Ta2Mn3Ni [R-3m] | DFT-PBEsol | density of states within about 0.4 eV of the Fermi energy 0.976 states/eV per atom
CoNi2Sn4 [R-3m] | revTPSS | density of states within about 0.4 eV of the Fermi energy 0.556 states/eV per atom
Ti4In2CO [P-3m1], B substituting for C, 1 in 4 | mBEEF | density of states within about 0.4 eV of the Fermi energy 0.584 states/eV per atom
BaPdCuSi [R3m], Ag substituting for Cu, 25% Ag | DFT (LDA) | density of states within about 0.4 eV of the Fermi energy 0.488 states/eV per atom
Yb7Au3 [P6_3mc], neutral V_Yb (site 3 of 3), 40-atom cell | DFT-r2SCAN (remark: doubtful: the average over energy may be far from the value at the Fermi level itself, and can even change the other way) | density of states within about 0.4 eV of the Fermi energy 6.649 states/eV per atom
TiNb2Ru4Al [R-3m], neutral Ti_Nb, 32-atom cell | r2SCAN+SOC | density of states within about 0.4 eV of the Fermi energy 0.434 states/eV per atom
WP2 [C2/m], Y substituting for W, 1 in 12 | r2SCAN+SOC | density of states within about 0.4 eV of the Fermi energy 0.316 states/eV per atom
Ca2Rh3Zn [R-3m], neutral Ca vacancy, 24-atom cell | r2SCAN+D3(BJ)-ATM | density of states within about 0.4 eV of the Fermi energy 0.908 states/eV per atom
MgSc2Hf [P4/mmm] | HSEsol | density of states within about 0.4 eV of the Fermi energy 0.725 states/eV per atom
Sn2CdSeTe2 [C2] | DFT-HSE06 | density of states within about 0.4 eV of the Fermi energy 0.122 states/eV per atom
Cu3AlS4 [I-42m] | DFT-HSE06 | density of states within about 0.4 eV of the Fermi energy 0.525 states/eV per atom
TiMo2NbSe8 [Pmm2], neutral Ti_Mo (site 2 of 2), 24-atom cell | MS-B86bl | density of states within about 0.4 eV of the Fermi energy 0.564 states/eV per atom
Nb3VS6 [P6_322], Mn_V, 1 in 4 | DFT-r2SCAN | density of states within about 0.4 eV of the Fermi energy 0.191 states/eV per atom | electron spin polarization in an energy window around E_F 34.48 % | total spin magnetic moment of the cell 10.63 Bohr magnetons | highest spin moment of any atom 4.295 Bohr magnetons
Ti2SiMoC4 [P3m1] | DFT-PBEsol | density of states within about 0.4 eV of the Fermi energy 0.391 states/eV per atom
Zr5In3 [Cmmm], Mg_In (next to 4 In and 8 Zr), 16.7% Mg | r2SCAN+SOC | density of states within about 0.4 eV of the Fermi energy 0.872 states/eV per atom
MoFe4 [I4/m], neutral Fe-on-Mo antisite, 25-atom cell | DFT (LDA) (remark: doubtful) | density of states within about 0.4 eV of the Fermi energy 0.704 states/eV per atom | electron spin polarization in an energy window around E_F 3.23 % | total spin magnetic moment of the cell 45.41 Bohr magnetons | highest spin moment of any atom 2.324 Bohr magnetons